First-principles data

gaseous SiF(OH)3 (name: fluorotrihydroxysilane) was studied in ωB97X-D3(BJ), where its zero-point energy equals 1.266 eV, its lowest harmonic wavenumber equals 176 cm-1 and its highest harmonic wavenumber equals 3937 cm-1.
the gas-phase reaction Hf(CH3O)3Cp + SiH3NHSiH3 → Hf(N(SiH3)2)(CH3O)3 + CpH (second reactant: a molecular model of an imide bridge; surface modeled: silicon nitride) was studied in ωB97X-D3(BJ), where its Hf-C distance (reacting bond in the first reactant) equals 2.51 Å, its Hf-C Mayer bond order (reacting bond in the first reactant) equals 1.56, its Hirshfeld charge on the Hf in the first reactant equals 0.73 e, its H-N distance (reacting bond in the second reactant) equals 1.01 Å and its H-N Mayer bond order (reacting bond in the second reactant) equals 0.91.
an extra Cu atom in amorphous GeO2 (charge +1, Fermi level at mid-gap, mean over cells' lowest sites) was studied in DD-PBE0 on r2SCAN geometries (remark: not checked against measurements; a learned potential made the glass), where its solution energy (against a free Cu atom) equals -3.55 eV.
An In atom (bonded to 5 O; to 6 O without the defect; 3.98 Å from the defect) at interstitial H (charge +1; as a hydroxyl; nearest metals Zn at 2.4 Å, Zn at 2.5 Å, Zn at 2.5 Å, Zn at 2.5 Å and In at 2.6 Å) in amorphous In-Zn oxide (In:Zn = 1:3) was studied in HSE06 on r2SCAN geometries (remark: such values missed their lab check, which had only other elements; a learned potential made the glass), where its quadrupole coupling C_Q of ¹¹⁵In equals 285 MHz.
Within r2SCAN+rVV10, a surface Al atom (bonded to H and 3 O; 0.6 Å above the adsorbate-free surface's top heavy atom; one of 2 alike) beside reacted SiH2 (split into Si (on O) and 2 × H (on Al)) on Al2O3(0001) (α phase, clean surface) (at a coverage of 0.73/nm²) (remark: other products may be lower) is found to have a bond length Al-H of 1.58 Å, a shortest bond length Al-O of 1.73 Å and a longest bond length Al-O of 1.91 Å.
Off-center Cl on Ru's site in Ru2Al3 (space group I4/mmm) was studied in r2SCAN + defect scattering theory (remark: not checked against measurements), where its residual resistivity in the dilute limit (averaged over directions) equals 61.9 μΩ cm per at.%, its residual resistivity in the dilute limit (along a) equals 49.5 μΩ cm per at.% and its residual resistivity in the dilute limit (along c) equals 86.7 μΩ cm per at.%.
Within optB88-vdW//rev-vdW-DF2, the conversion of surface-bound Me-amd and CH3OH into surface-bound HMe-amd and CH3O on ruthenium (10-11) (HMe-amd: N,N'-dimethylacetamidine, Me-amd: N,N'-dimethylacetamidinate) (remark: the same calculation in rev-vdW-DF2 missed its lab check) is found to have an activation barrier from the separately adsorbed reactants of 0.36 eV.
B-doped rocksalt Al0.67Sc0.33N with 8.33% of the cation sites substituted (zero stress, one Al28Sc16B4N48 special quasirandom structure (SQS)) was studied in r2SCAN+rVV10, where its mean Bader charge of Al equals 2.52 e, its mean Bader charge of Sc equals 1.89 e, its mean Bader charge of B equals 2.24 e and its mean Bader charge of N equals -2.29 e.
An O atom (bonded to C, and to Si of the surface) of intact adsorbed COS on (111)-oriented CoSi2 with a bare surface ending in the atomic planes Si, Co, Si (at a coverage of 0.91/nm²) was studied in r2SCAN ΔSCF on r2SCAN+rVV10 geometries (remark: its lab check passed, but had no case like this; at best metastable, as a reacted form is lower), where its core-level O 1s binding energy (from the Fermi level, calibrated to one measured line) equals 531.59 eV.
Within r2SCAN+rVV10, the band of the Hf-O stretch of OH bonded to Hf (one mode per cell) at the reacting site before the step Hf-O-H* + SiH3(NiPr2) → Hf-O-SiH3* + HNiPr2 (earlier: HfCl4 binds at O-H and loses Cl as HCl, then H2O replaces the grafted group's Cl with OH, releasing HCl (three times)) on α-cristobalite SiO2(101) slab bearing 4.9 single silanols (≡Si-OH) per square nanometer of surface (A_cell = 1.6 nm²) is found to have a mean length of the stretching bonds of 1.916 Å and a Cartesian force constant between the bond's two atoms (along the bond) of 25.2 eV/Å².
MoH2Cp2 adsorbed on Mo(110) precovered with 11.4 NH per nm² (lateral cell area: 1.75 nm²) was studied in optB88-vdW//rev-vdW-DF2 (remark: the same calculation in rev-vdW-DF2 missed its lab check on clean surfaces; it may split as it lands; an adsorbed state may be short-lived; it binds differently on the clean surface), where its change in adsorption energy from the clean surface (positive if weaker) equals 1.87 eV.
Ca3Rh8B6 (space group Fmmm) (r2SCAN structure, axes a < b < c) was studied in LAK + Boltzmann transport with a constant mean free path (remark: not checked against measurements), where its transverse orbital magnetoresistance Δρ/ρ (averaged over three axes, with field times mean free path at 100 T nm) equals 2.3 %, its transverse orbital magnetoresistance Δρ/ρ (averaged over three axes, with field times mean free path at 1000 T nm) equals 62 %, its longitudinal orbital magnetoresistance Δρ/ρ (averaged over three axes, with field times mean free path at 100 T nm) equals 0.52 % and its longitudinal orbital magnetoresistance Δρ/ρ (averaged over three axes, with field times mean free path at 1000 T nm) equals 9.3 %.
Within CCSD(T)//ωB97X-D3(BJ), the gas-phase dissociation TaMeCl3 → TaCl3 + CH3 (remark: not checked against measurements; a ground state's spin is unsure) is found to have a bond dissociation energy at 0 K of 2.75 eV.
Within PBE0-D3(BJ)//ωB97X-D3(BJ), the gas-phase dissociative ionization e⁻ + HfH(NMe2)2 → HfH(NMe2) + NMe2⁺ + 2 e⁻ (remark: not checked against measurements; the spin-orbit correction may lower a closed shell slightly too much; a ground state's spin is unsure; the ion is taken intact, though it has a lower isomer) is found to have a thermochemical threshold energy at 0 K of 12.69 eV.
An O atom (bonded to 1 Ga and 2 Zn at 1.82 to 1.93 Å) in non-crystalline Ga-Zn oxide of metal composition Ga:Zn = 1:2 (sample 2, generated by quenching, no defect introduced) was studied in r²SCAN (remark: such values missed their lab check; a learned potential made the glass; the sign means little, as η is near 1), where its quadrupole coupling C_Q of ¹⁷O equals 4.44 MHz and its field-gradient asymmetry η equals 0.97.
An O atom (bonded to 2 In and 1 Ga; 2.99 Å from the defect) at an O vacancy holding one H (charge -1; as H on metal; the missing O was bonded to 2 In and 1 Ga; nearest metals Ga at 1.8 Å, In at 2.2 Å, In at 2.5 Å, Ga at 3.2 Å and In at 3.5 Å) in amorphous InGaZnO4 of low density (5.24 g/cm³) was studied in r²SCAN (remark: such values missed their lab check; a learned potential made the glass; metals trap two of the electrons, and in HSE06 such forms are almost never as stable as charge +1; includes a lasting rearrangement of the glass), where its quadrupole coupling C_Q of ¹⁷O equals 5.27 MHz and its field-gradient asymmetry η equals 0.72.